First-principles data

| formula | space group | case | method | remark | surface energy [J/m2] | measured |
|---|---|---|---|---|---|---|
| Ba₂OS(112̄0) surface | R3̄m, #166 | d_slab = 8.3 Å | optB86b-vdW | doubtful: it includes the strain energy of another functional's geometry | 0.6 | - |
| Al2PAs | R3m | (11-20) surface, 7.9 Å film | PBE | - | 0.8 | - |
| RhLiRb₂Cl₆(101̄0) surface | P3̄m1, #164 | d_slab = 17.9 Å | PET-MAD-S 1.6 (machine-learned potential) | - | 0.2 | - |
| HfZrSi2 | Pmc21 | (010) surface, 10.6 Å film | PBE | - | 2.3 | - |
| silver(1 1 1) surface | - | d_slab = 9.4 Å | PBE+D3 | doubtful: it includes the strain energy of another functional's geometry | 1.4 | Ag (Fm-3m): mean surface energy 1.13 J/m² (solid-vapor) |
| InGaAsBi | R3m | (11-20) surface, 13.2 Å film | PBEsol | - | 0.5 | - |
| Mn3Ir | P63/mmc | (0001) surface, 6.0 Å film | vdW-DF-cx | doubtful: it includes the strain energy of another functional's geometry | 3.4 | - |
| niobium arsenide(1 0 0) surface | I4₁md, #109 | d_slab = 3.4 Å | PBEsol | - | 2.0 | - |
| anticotunnite sodium sulfide(0 1 0) surface | - | d_slab = 8.6 Å | PET-OMAD-S (machine-learned potential) | - | 0.4 | - |
| L10 CuAu(1 1 0) surface | - | d_slab = 4.0 Å | r2SCAN | doubtful: it includes the strain energy of another functional's geometry | 1.3 | - |
| wurtzite CdS | P63mc | (10-10) surface, 14.6 Å film | MACE-MPA-0 (machine-learned potential) | - | 0.3 | - |
| Al₂RuCo(1 1 0) surface | P4/mmm, #123 | d_slab = 6.2 Å | PW91 | doubtful: it includes the strain energy of another functional's geometry | 2.3 | - |
| Fe₂SeTe(1 0 0) surface | Pmmn, #59 | d_slab = 3.9 Å | PBEsol | - | 0.3 | - |
| SnGeO₄(0 0 1) surface | P2₁/c, #14 | d_slab = 9.8 Å | SevenNet-0 (machine-learned potential) | - | 1.1 | - |
| TaMoN | P4/nmm | (100) surface, 4.6 Å film | PET-MAD-S 1.6 (machine-learned potential) | - | 3.4 | - |
| PbCdSc₄(112̄0) surface | P6̄m2, #187 | d_slab = 5.0 Å | PBEsol | - | 1.1 | - |